Computed values

r²SCAN run on beta-Ga2O3 [C2/m], P on Ga's site, charge +2, at a 4-fold site of Ga, Cs symmetry, local vibrational mode: the 3rd highest of 4 finished: share of the mode's kinetic energy (on the defect's P) = 0.41, share of the mode's kinetic energy (on an O 1.55 Å from the defect's P, the higher in share of 2 such) = 0.26, share of the mode's kinetic energy (on an O 1.55 Å from the defect's P, the lower in share of 2 such) = 0.12, share of the mode's kinetic energy (on an O 1.57 Å from the defect's P) = 0.09, share of the mode's kinetic energy (on an O 1.56 Å from the defect's P) = 0.06
r²SCAN run on monoclinic InGaZnO₄ (IGZO) [P2/m, monoclinic], interstitial O next to a substitutional Al impurity at the Zn site, Ga and Zn ordered in rows, charge +1, C1 symmetry, local vibrational mode: the 4th highest of 4, mostly of atoms other than the defect's O and Al (remark: may lie within the host's longitudinal optical band) finished: share of the mode's kinetic energy (on the defect's O) = 0.03, share of the mode's kinetic energy (on a nearby O, the 4th highest in share of 4 such) = 0.03, share of the mode's kinetic energy (on a Ga 1.87 Å from the defect's O) = 0.03, share of the mode's kinetic energy (on an O 1.82 Å from the defect's Al, the lower in share of 2 such) = 0.03
r²SCAN run on 4H-silicon carbide, substitutional P impurity at the Si site next to a C-on-Si antisite defect, 4H polytype, charge +1, C1 symmetry, local vibrational mode: the 4th highest of 7, mostly of atoms other than the defect's C and P, in a phonon gap finished: share of the mode's kinetic energy (on a C 1.67 Å from the defect's C) = 0.22, share of the mode's kinetic energy (on a C 1.84 Å from the defect's P) = 0.13, share of the mode's kinetic energy (on a C 1.68 Å from the defect's C, the higher in share of 2 such) = 0.11, share of the mode's kinetic energy (on the defect's C) = 0.08, share of the mode's kinetic energy (on a C 1.68 Å from the defect's C, the lower in share of 2 such) = 0.07, share of the mode's kinetic energy (on a C 1.72 Å from the defect's C) = 0.06
r²SCAN run on wurtzite GaN [P63mc], Be on Ga's site next to interstitial H, charge 0, C3v symmetry, local vibrational mode: the 4th highest of 5, in a phonon gap finished: share of the mode's kinetic energy (on the defect's Be) = 0.32, share of the mode's kinetic energy (on an N 1.01 Å from the defect's H) = 0.30, share of the mode's kinetic energy (on an N 1.70 Å from the defect's Be, the higher in share of 2 such) = 0.04, share of the mode's kinetic energy (on an N 1.70 Å from the defect's Be, the lower in share of 2 such) = 0.04, share of the mode's kinetic energy (on an N 1.71 Å from the defect's Be) = 0.04, share of the mode's kinetic energy (on the defect's H) = 0.02
r²SCAN run on baddeleyite (zirconium oxide), H interstitial next to a substitutional Si impurity at the Zr site, charge -1, C1 symmetry, local vibrational mode: the 4th highest of 6, a bend or wag of H across its bond to Si finished: share of the mode's kinetic energy (on the defect's H) = 0.43, share of the mode's kinetic energy (on an O 1.63 Å from the defect's Si) = 0.25, share of the mode's kinetic energy (on the defect's Si) = 0.24
r²SCAN run on monoclinic hafnium dioxide [P2₁/c, monoclinic], substitutional Sr impurity at the Hf site next to a substitutional C impurity at the O site, charge +4, at a 3-fold site of O, C1 symmetry, local vibrational mode: the 3rd highest of 4, mostly of atoms other than the defect's C finished: share of the mode's kinetic energy (on an O 1.29 Å from the defect's C) = 0.34, share of the mode's kinetic energy (on an O 1.28 Å from the defect's C, the higher in share of 2 such) = 0.33, share of the mode's kinetic energy (on an O 1.28 Å from the defect's C, the lower in share of 2 such) = 0.31
r²SCAN run on zinc-blende GaAs [F-43m], C on As's site next to interstitial H, charge 0, C3v symmetry, local vibrational mode: the 2nd highest of 4, a bend or wag of H across its bond to C, 2-fold degenerate finished: share of the mode's kinetic energy (on the defect's H) = 0.80, share of the mode's kinetic energy (on the defect's C) = 0.19
r²SCAN run on monoclinic ordered Hf₀.₅Zr₀.₅O₂ [Pc, monoclinic], H interstitial next to a substitutional C impurity at the O site, polar orthorhombic phase, Hf and Zr in alternate (001) planes, charge +3, at a 3-fold site of O, C1 symmetry, local vibrational mode: the 3rd highest of 5, a bend or wag of H across its bond to C (remark: the structure may be metastable in r2SCAN) finished: share of the mode's kinetic energy (on the defect's H) = 0.74, share of the mode's kinetic energy (on the defect's C) = 0.19, share of the mode's kinetic energy (on an O 1.44 Å from the defect's C) = 0.04, share of the mode's kinetic energy (on an O 1.46 Å from the defect's C) = 0.04
r²SCAN run on diamond cubic Si [Fd-3m], Te on Si's site next to interstitial O, charge +1, Cs symmetry, local vibrational mode: the 2nd highest of 2, mostly of atoms other than the defect's O finished: share of the mode's kinetic energy (on a Si 1.63 Å from the defect's O) = 0.47, share of the mode's kinetic energy (on a Si 1.60 Å from the defect's O) = 0.45, share of the mode's kinetic energy (on the defect's O) = 0.05
r²SCAN run on alpha-Al2O3 [R-3c], N on O's site next to N on O's site, charge 0, C1 symmetry, local vibrational mode: the only one, shared by the defect's N and N (remark: may lie within the host's longitudinal optical band) finished: share of the mode's kinetic energy (on the other of the defect's two N) = 0.47, share of the mode's kinetic energy (on an Al 1.81 Å from the defect's N) = 0.20, share of the mode's kinetic energy (on one of the defect's two N) = 0.11, angle of the motion from the c axis (for the other of the defect's two N) = 65 degrees
r²SCAN run on beta-silicon nitride, substitutional C impurity at the Si site next to a substitutional B impurity at the Si site, charge 0, C1 symmetry, local vibrational mode: the 4th highest of 5, in a phonon gap (remark: may lie within the host's longitudinal optical band) finished: share of the mode's kinetic energy (on a nearby Si) = 0.04, share of the mode's kinetic energy (on the defect's C) = 0.03, share of the mode's kinetic energy (on an N 1.58 Å from the defect's B) = 0.02
r²SCAN run on alpha-quartz silicon dioxide, substitutional S impurity at the O site next to a substitutional B impurity at the Si site, charge 0, C1 symmetry, local vibrational mode: the 2nd highest of 4 finished: share of the mode's kinetic energy (on the defect's B) = 0.47, share of the mode's kinetic energy (on an O 1.38 Å from the defect's B, the higher in share of 2 such) = 0.25, share of the mode's kinetic energy (on an O 1.38 Å from the defect's B, the lower in share of 2 such) = 0.09, angle of the motion from the c axis (for the defect's B) = 51 degrees
r²SCAN run on cubic diamond (carbon), interstitial C next to interstitial C, charge +1, C2h symmetry, local vibrational mode: the highest of 5 found about its light atoms, shared by the defect's C and C (remark: the defect has a further local mode, which wasn't calculated) finished: share of the mode's kinetic energy (on one of the defect's two C) = 0.31, share of the mode's kinetic energy (on the other of the defect's two C) = 0.31, share of the mode's kinetic energy (on a C 1.33 Å from the defect's C, the highest in share of 4 such) = 0.09, share of the mode's kinetic energy (on a C 1.33 Å from the defect's C, the 2nd highest in share of 4 such) = 0.09, share of the mode's kinetic energy (on a C 1.33 Å from the defect's C, the 3rd highest in share of 4 such) = 0.09, share of the mode's kinetic energy (on a C 1.33 Å from the defect's C, the 4th highest in share of 4 such) = 0.09
r²SCAN run on cubic Sc2O3 [Ia-3], N on O's site next to interstitial H, charge 0, C1 symmetry, local vibrational mode: the highest of 2, mainly a stretch of N-H finished: share of the mode's kinetic energy (on the defect's H) = 0.94, share of the mode's kinetic energy (on the defect's N) = 0.06, angle of the motion from a ⟨111⟩ direction (for the defect's H) = 7 degrees
r²SCAN run on bixbyite indium sesquioxide, H interstitial next to a substitutional Al impurity at the In site, charge +1, C1 symmetry, local vibrational mode: the highest of 4, mainly a stretch of O-H finished: share of the mode's kinetic energy (on the defect's H) = 0.94, share of the mode's kinetic energy (on an O 0.98 Å from the defect's H) = 0.06, angle of the motion from a ⟨111⟩ direction (for the defect's H) = 11 degrees
r²SCAN run on HfSiO4 [I41/amd], N on O's site next to interstitial H, charge +2, C1 symmetry, local vibrational mode: the 4th highest of 4, in a phonon gap finished: share of the mode's kinetic energy (on the defect's N) = 0.44, share of the mode's kinetic energy (on an O 1.51 Å from the defect's N) = 0.37, share of the mode's kinetic energy (on a Si 1.83 Å from the defect's N) = 0.04, share of the mode's kinetic energy (on the defect's H) = 0.03, angle of the motion from the c axis (for the defect's N) = 18 degrees